Computed values

Q: What does PBE0@PBE give for orthorhombic NaLaZr₂O₆ (Amm2, No. 38)?
A: The computed direct band gap is 6.410 eV.

Q: What does DFT (PBEsol) give for monoclinic Ge₅SSe₂Te₂ (Cm, No. 8)?
A: The computed direct band gap is 0.311 eV.

Q: What does LDA (VWN) give for HfSnO4 (R-3m)?
A: The computed direct band gap is 2.671 eV.

Q: What does HSE06@PBE give for monoclinic MgZn₅O₆ (Cm, No. 8) (-2.25% isotropic strain within the (001) plane)?
A: The computed direct band gap is 2.825 eV.

Task: estimate the HSE03 result for an atomically thin sheet of gallium monosulfide.
Answer: computed direct band gap 3.222 eV

Q: What does r2SCAN meta-GGA give for CuPt-ordered In₂PAs (+1% axial strain in the [0001] direction)?
A: The computed direct band gap is 0.409 eV.

Task: estimate the SCAN result for rhombohedral MgScAlO₄ (R3m, No. 160) (under 2 GPa pressure).
Answer: computed direct band gap 5.115 eV

Q: What does B3PW91 give for SnGe (P63mc) (-1.2% biaxial strain in the (11-20) plane)?
A: The computed direct band gap is 0.410 eV.